Calculated properties

We ran DFT (PBEsol) on Ba2Ca2LiZn in Amm2, orthorhombic and found that its mass per unit volume is 3.101 g cm⁻³, its lattice parameter a is 4.522 Å and its b lattice parameter is 4.394 Å. When NbV5 in Cmmm, orthorhombic (-0.5% biaxial strain in the (001) plane) is calculated with EV93, the calculated band gap is 0.0 eV. We ran DFT (PBEsol) on TaIr2In in P4/mmm and found that its volume per atom is 16 Å³/atom. When Cu2CdSiS2Se2 in C2 is calculated with PBEsol+D3(BJ), the directionally averaged hole effective mass (harmonic mean) is 0.336 m₀.